HfZrO4 (Pc), F on O's site next to Ta on Hf's site, polar orthorhombic phase, Hf and Zr in alternate (001) planes, charge -1, spin 1/2, on the O site with 2 Hf and 2 Zr at a mean 2.19 Å, about C1 symmetry, nucleus: Zr with 6 O at 1.99 to 2.29 Å and 1 F at 2.33 Å, 3.88 Å from the atom with the most spin by DD-PBE0 on HSE06 geometries (remark: not checked against measurements; this charge is never the stable one) → quadrupole coupling eQVzz/h of ⁹¹Zr 26.0 MHz
isolated Pt adatom at the B-type step (triangular microfacet) on Al(111) by r2SCAN+rVV10 (remark: this method missed its lab check on metal adatoms; one such structure, met by chance) → adsorption energy from the free atom, once it has entered or rearranged the surface -7.851 eV
CH3CH(CH3)NCCH2 on the Al/Cu-terminated η2-CuAl(001) surface, with a the longest and b the shortest cell axis by r2SCAN+rVV10//rev-vdW-DF2 (remark: the same calculation in rev-vdW-DF2 missed its lab check) → adsorption energy (negative if bound) -2.79 eV, formation energy (against CH4(g), NH3(g) and H2(g)) 4.11 eV
amorphous HfO2 with 6.7 OH per nm², C atom (in C12H29N3Ta; bonded to 2 H, N and C; one of 4 alike) of the adsorbed product of the step O-H* + Ta(NtBu)(NEt2)3 → O-Ta(NtBu)(NEt2)2* + HNEt2, coverage 0.84 per nm² by HSE06 ΔSCF on r2SCAN+rVV10 geometries (remark: not checked against measurements; one small patch, and a learned potential made the glass; the product may have lower forms) → core-level C 1s binding-energy shift (relative to C bonded to 2 H, N and C in gaseous Ta(NtBu)(NEt2)3, a mean over 6 such atoms) -0.83 eV
CoSi (P2_13, #198), isolated 1.77 nm thick (111) slab, 28 atomic planes, asymmetric terminations, upper face ending in Co and truncated 0.71 Å above the next Si plane, 300 K, conduction in the [10-1] direction, site-projected within atomic spheres by r2SCAN meta-GGA (remark: magnetic here, unlike the bulk, perhaps spuriously; functionals differ widely on its moments) → share of the ballistic conductance (layer 1 from the top, Co) 2.5 %, share of the ballistic conductance (layer 2 from the top, Si) 1.7 %, share of the ballistic conductance (layer 3 from the top, Co) 6.3 %, share of the ballistic conductance (layer 4 from the top, Si) 0.2 %, share of the ballistic conductance (layer 5 from the top, Co) 5.0 %, share of the ballistic conductance (layer 6 from the top, Si) 0.5 %
α-quartz SiO2(0001) with 9.7 geminal silanols per nm², 9.7 per nm² of which had OH swapped for Cl, recoil ejection of SiCl3 from the surface, 1.44 nm² cell, 0 K, one simulation of a 15.58 eV kick along the outward normal to the whole SiCl3 unit, which is anchored by 1 Si-O bond and whose Si sits 1.94 Å below the top atom by r2SCAN molecular dynamics → gain in potential energy (at 12.5 fs) 1.27 eV, gain in potential energy (at 24.04 fs) 2.81 eV, gain in potential energy (at 36.37 fs) 4.91 eV, gain in potential energy (at 52.99 fs) 6.55 eV, gain in potential energy (at 72.79 fs) 8.28 eV, gain in potential energy (at 111.79 fs) 10.66 eV
ceria (CeO2), Se on the O site (Se_O) by r2SCAN meta-GGA → distance from the Se atom to its nearest neighbour, O (charge +6) 1.76 Å, displacement of the Se atom from the lattice site (charge +6) 2.03 Å, distance from the Se atom to its nearest neighbour, Ce (charge 0) 2.62 Å, displacement of the Se atom from the lattice site (charge 0) 0.01 Å
a-InGaZnO (In:Ga:Zn = 3:2:1), O atom (bonded to 1 In and 2 Ga; 2.81 Å from the defect) at an O vacancy holding one H (charge +1; as H on metal; the missing O was bonded to 2 In and 1 Ga; nearest metals In at 1.9 Å, In at 2.1 Å, Ga at 2.7 Å, Ga at 3.1 Å and Ga at 3.4 Å) by r2SCAN meta-GGA (remark: not checked against measurements; a learned potential made the glass; without the cell's charged background, about 0.2 eV higher per unit of positive charge; with the core hole its sign may differ) → initial-state O 1s binding-energy shift (relative to its element's mean in the defect-free film) 0.55 eV, initial-state O 1s binding-energy shift (relative to the same atom without the defect) 0.02 eV
NTa2 (P-31m, #162), interstitial S diffusion, kick-out configuration with S in place of N at the energy minimum, transport in the fastest direction, lying within the (001) plane by PBEsol + harmonic transition-state theory on rescaled r2SCAN geometries and vibrations (remark: not checked against measurements; the lowest interstitial has a host atom off its site, which may take a high barrier to reach; in the undisturbed crystal it would dissolve less, bind to vacancies more strongly and perhaps move faster; one saddle of the network is mostly a move of host atoms, with an assumed prefactor; most of the impurity would be trapped at vacancies, so a measured diffusivity would be lower; reaching this path from the most stable site may cost more) → log10 of the diffusivity in m²/s (100 °C) -32.1, log10 of the diffusivity in m²/s (400 °C) -20.7, log10 of the diffusivity in m²/s (800 °C) -15.3, activation energy of diffusion (Arrhenius slope at 400 °C) 1.91 eV, log10 of the diffusion prefactor D0 in m²/s (400 °C) -6.4
V at the (11-22)[1-100] symmetric tilt grain boundary in hcp Ru, one solute atom per 0.95 nm² by r2SCAN meta-GGA (remark: this method missed its lab check) → segregation energy from a substitutional site in bulk Ru (negative if bound) (most stable site) -0.11 eV
gaseous Co(NO), name: nitrosylcobalt by G0W0@ωB97X-D3(BJ)//ωB97X-D3(BJ) (remark: not checked against measurements; a ground state's spin is unsure; spin-contaminated; lacks the spin-orbit correction) → binding energy of occupied level 13 (counted from the highest, with levels of like energy grouped) 15.8 eV, binding energy of occupied level 14 (counted from the highest, with levels of like energy grouped) 15.8 eV, binding energy of occupied level 15 (counted from the highest, with levels of like energy grouped) 16.4 eV, binding energy of occupied level 16 (counted from the highest, with levels of like energy grouped) 20.0 eV, binding energy of occupied level 17 (counted from the highest, with levels of like energy grouped) 21.9 eV, binding energy of occupied level 18 (counted from the highest, with levels of like energy grouped) 33.5 eV
zinc blende ZnO doped with Sn on 2.08% of cation sites, charge-compensated by cation vacancies on 2.08% of cation sites, fully relaxed Zn46SnO48 supercell, one special quasi-random structure by HSE06 on r2SCAN+rVV10 geometries (remark: not checked against measurements) → highest filled level relative to the wurtzite phase's (aligned at the anions) -0.12 eV, lowest empty level relative to the wurtzite phase's (aligned at the anions) -0.16 eV
SiMe3(NMe2) adsorbed on bare Ge(111), with adatoms and rest atoms (2×2), coverage 0.60 per nm², intact by HSE06-D3//r2SCAN+rVV10 (remark: the same calculation in r2SCAN+rVV10 missed its lab check) → adsorption energy (negative if bound) -1.09 eV
ZrO2(-111) (monoclinic, hydroxylated, bridging OH at 4.5 nm⁻²), surface Zr atom (bonded to 8 O; 1.9 Å below the adsorbate-free surface's top heavy atom) beside intact adsorbed Si(nPr)(OMe)3, 0.75 nm⁻² coverage by r2SCAN+rVV10 (remark: a bond of the surface opens) → shortest bond length Zr-O 2.08 Å, longest bond length Zr-O 2.31 Å
TiSi2O6 with an amorphous structure, reaction Si-O + H2O → Si-OH + H-O of one molecule with one Si-O bond, minimum over the sampled bonds of this type by PBE0-D3(BJ) on r2SCAN+rVV10 geometries (remark: the same calculation in r2SCAN+rVV10 missed its lab check on reaction energies; a learned potential made the glass; the search is unsure in glasses with a metal) → reaction energy (from the free gas and the empty glass, negative if favourable) -1.14 eV
the reaction AlF* + H* → Al* + HF* on Al/Ru-terminated RuAl(110) by harmonic transition-state theory on RPBE//rev-vdW-DF2 → log10 of the forward rate constant in s⁻¹ (200 °C, per site at unit coverages) -11.3, log10 of the forward rate constant in s⁻¹ (300 °C, per site at unit coverages) -7.0, log10 of the forward rate constant in s⁻¹ (400 °C, per site at unit coverages) -4.0, log10 of the backward rate constant in s⁻¹ (300 °C, per site at unit coverages) 12.9
low-density a-InGaZnO4 (ρ = 4.75 g/cm³), O atom (of a hydroxyl; neighbours Zn at 2.12 Å (which has 4 O), Zn at 2.13 Å (4 O), In at 2.21 Å (6 O); H at 0.996 Å; 1.0 Å from the defect) at interstitial H (charge +1; as a hydroxyl; nearest metals Zn at 2.5 Å, In at 2.6 Å, Zn at 2.6 Å, In at 2.8 Å and In at 3.0 Å), smeared by 1 eV, energy axis anchored to the peak position measured for ZnO by r2SCAN with a full core hole (remark: such values missed their lab check; a learned potential made the glass) → onset of the O K-edge absorption (where the cross-section reaches 0.25 Mb) 533.19 eV, centroid of the O K-edge absorption (over 528 to 548 eV) 539.21 eV, peak energy of the O K-edge absorption (1st of 3 peaks) 534.0 eV, peak energy of the O K-edge absorption (2nd of 3 peaks) 537.6 eV, peak energy of the O K-edge absorption (3rd of 3 peaks) 540.3 eV
amorphous oxide of Ga and Zn in the atomic ratio 5:1, O atom (bonded to 3 Ga; 3.43 Å from the defect) at an O vacancy (charge +2; the missing O was bonded to 3 Ga; nearest metals Ga at 2.3 Å, Ga at 2.3 Å, Ga at 2.9 Å, Ga at 3.0 Å and Zn at 3.3 Å) by r2SCAN meta-GGA (remark: not checked against measurements; a learned potential made the glass; includes a lasting rearrangement of the glass; without the cell's charged background, about 0.2 eV higher per unit of positive charge; with the core hole its sign may differ) → initial-state O 1s binding-energy shift (relative to its element's mean in the defect-free film) 0.15 eV, initial-state O 1s binding-energy shift (relative to the same atom without the defect) -0.28 eV
hydroxylated α-Al2O3(1-102), with 4.1 terminal OH and 4.1 bridging OH per nm², surface O atom (bonded to 2 H and Al; donating 2 H bonds to O; level with the adsorbate-free surface's top heavy atom) beside reacted H2S (split into SH (on Al) and H (on O)), coverage 0.82 per nm² by r2SCAN on r2SCAN+rVV10 geometries (remark: other products may be lower) → Bader charge of O (ground state) -1.47 e, Bader charge of O (with the core hole, counting its charge) -0.95 e
wurtzite GaN (P63mc), Sr on Ga's site, charge +1, spin 1, about Cs symmetry, nucleus: Ga with 4 N at 1.93 to 1.95 Å, 4.64 Å from the atom with the most spin, mean of 2 alike by DD-PBE0 on HSE06 geometries → quadrupole coupling eQVzz/h of ⁶⁹Ga -5.81 MHz, net spin on the atom (in its Voronoi cell) 0.004 electrons
otherwise clean InN(10-10) surface, reaction GaCl2* + H* → GaCl* + HCl(g) (elimination from an adsorbed fragment; the group's Cl leaves with the other site's H) at two bonded surface atoms (In-H and N-GaCl2), 1.61 nm² supercell by r2SCAN+rVV10 (remark: the saddle covers only part of the step; the surface rearranged as it relaxed) → Bader charge of the reacting In atom at the transition state 1.50 e, Bader charge of the reacting H atom at the transition state -0.44 e, Bader charge of the reacting Ga atom at the transition state 1.56 e, Bader charge of the reacting Cl atom at the transition state -0.63 e
wurtzite AlN, defect pair of Ga on the Al site and an Al vacancy defect (Ga_Al–Vac_Al), charge -2, spin 1/2, about Cs symmetry, nucleus: N with 4 Al at 1.89 to 1.90 Å, 2.89 Å from the atom with the most spin, mean of 2 alike by r2SCAN on HSE06 geometries (remark: in a test radical the isotropic part was over 25% off the all-electron value) → isotropic ¹⁴N hyperfine coupling a 4.49 MHz, axial ¹⁴N hyperfine coupling b (A∥ = a + 2b) 2.20 MHz
gas-phase dissociative electron attachment e⁻ + LaH(OiPr)2 → La(OiPr)2 + H⁻ by r2SCAN-D4//ωB97X-D3(BJ) (remark: not checked against measurements) → thermochemical threshold energy at 0 K 1.98 eV
a single Si adatom on bare MgO(100) by DFT (PBEsol) (remark: the same calculation in r2SCAN+rVV10 missed its lab check on barriers; assumes that the spin changes freely along the path) → hopping diffusion barrier in the easiest direction 0.702 eV
wurtzite ZnO containing 8.33 at.% cadmium relative to total cations, (0001) layer biaxially strained by +1%, one Zn44Cd4O48 quasirandom cell, no configurational averaging by DFT-LDA (remark: not checked against measurements) → longitudinal sound speed along c at open circuit 6.14 km/s
amorphous In-Ga-Zn oxide (In:Ga:Zn = 1:4:1), O atom (bonded to 1 In and 2 Ga; 3.29 Å from the defect) at an O vacancy holding one H (charge -1; as H on metal; the missing O was bonded to 2 Ga and 1 Zn; nearest metals Ga at 1.5 Å, Ga at 1.5 Å, Zn at 2.1 Å, Zn at 3.5 Å and Zn at 3.6 Å) by r2SCAN meta-GGA (remark: not checked against measurements; a learned potential made the glass; metals trap two of the electrons, and in HSE06 such forms are almost never as stable as charge +1; without the cell's charged background, about 0.2 eV higher per unit of positive charge; with the core hole its sign may differ) → initial-state O 1s binding-energy shift (relative to its element's mean in the defect-free film) -0.03 eV, initial-state O 1s binding-energy shift (relative to the same atom without the defect) -0.13 eV
Al_Hf in a stack of (010)-oriented m-HfO2 between (001)-oriented TiN electrodes with an O excess of 7.5 nm⁻², interface 1, m-HfO2 side, 5.8 Å from the electrode's surface plane, site bonded to 7 O, 9.4×10¹³ /cm² by r2SCAN meta-GGA (remark: one site in one model; not checked against measurements) → formation energy at the electrode's Fermi level (against fcc Al and hcp Hf) 2.08 eV
a-InGaZnO (In:Ga:Zn = 3:1:1), O atom (bonded to 2 In, 1 Ga and 1 Zn; to 2 In and 1 Ga without the defect; 3.36 Å from the defect) at an O vacancy (charge +2; the missing O was bonded to 3 In; nearest metals In at 2.4 Å, In at 2.5 Å, In at 3.0 Å, Zn at 3.1 Å and In at 3.2 Å) by HSE06 on r2SCAN geometries (remark: such values missed their lab check; a learned potential made the glass) → quadrupole coupling C_Q of ¹⁷O 4.58 MHz
cyclo[C(CHCH2)CHCHCHCH]_ad + O_ad → cyclo[C(CHCH)CHCHCHCH]_ad + OH_ad on the (100) surface of Rh by optB88-vdW//rev-vdW-DF2 (remark: not checked against measurements) → reaction energy (each species adsorbed separately) 0.03 eV
a-InGaZnO (In:Ga:Zn = 1:1:4), In atom (bonded to 6 O at 2.14 to 2.52 Å), melt-quench model no. 6, without defects by r2SCAN with semicore states (remark: such values missed their lab check, which had only other elements; a learned potential made the glass) → quadrupole coupling C_Q of ¹¹⁵In 219 MHz
Co(CH2CHCH2)(CO)3 adsorbate on Co(0001) by rev-vdW-DF2 (remark: a ligand is bound by another atom than usual) → zero-point energy change on adsorption -0.13 eV, work function change on adsorption (one adsorbate per 1.33 nm²) -0.20 eV
(100)-oriented Si0.5Ge0.5 with a bare surface (tilted dimers, p(2×2) superstructure), Pt atom (in C8H13Pt; bonded to 3 C, and to Ge of the surface) of reacted Pt(MeCp)Me3 (split into C8H13Pt (on Ge and Si) and CH3 (on Si)), 0.82 nm⁻² coverage by PBEsol ΔSCF on r2SCAN+rVV10 geometries (remark: not checked against measurements; one random arrangement of the alloy; other products may be lower; less sure, as electrons probably drifted into a level that the hole pulls down; less sure for a transition metal in a compound) → core-level Pt 4f7/2 binding-energy shift (relative to Pt bonded to 8 C in gaseous Pt(MeCp)Me3) -1.28 eV